DFT results

According to r2SCAN+U, SrV2O4 (space group Pmmn) has an energy separation to the next valence band of the same spin of 0.05 eV.
When NiPtF6 (LiSbF6 type, R-3) is measured, the density is 6.35 g/cm³ (powder). At the r2SCAN+U level, NiPtF6 (space group Fm-3m) shows a convex hull distance ΔE_hull of 91 meV per atom, a theoretical density of 5.06 g/cm3 and an E_form (SOC) of -1.788 eV/atom.
At the r2SCAN with spin–orbit coupling level, La3Ga3Al2SnO14 (space group P321) shows a VB spin splitting of 7 meV, a valence-band spin-splitting coefficient α of 0.06 eV Å and an energy separation of the spin-split conduction bands of 0.00 meV.
According to HSE06, Au4PbP10 (space group R3m) has a theoretical Eg (direct) of 1.45 eV, a theoretical band gap with SOC of 0.52 eV and a theoretical minimum direct band gap with spin-orbit coupling of 1.38 eV.
At the r²SCAN level, Ru2SiB2 (space group I4/mmm) shows a mean atoms-in-molecules (AIM) charge on Ru of -0.39 e, a mean atoms-in-molecules (AIM) charge on Si of 0.69 e and a mean atoms-in-molecules (AIM) charge on B of 0.05 e.
According to r²SCAN, Y3Sc2Cu3 (space group Immm) has a hyperbolic bandwidth of 0.00 eV and a mean imaginary part of the interband dielectric function from 800 to 2500 nm of 37.
At the r²SCAN level, ordered BaAu3Ga0.5Al0.5 (space group C2/m) shows a reflectance (λ = 450 nm) of 55 %, a reflectance (λ = 550 nm) of 54 %, a reflectance (λ = 633 nm) of 59 % and a reflectance (λ = 650 nm) of 60 %.
At the r²SCAN level, Zr2Zn2Al (space group P4/mbm) shows an average volume per atom of 18.1 A^3/atom.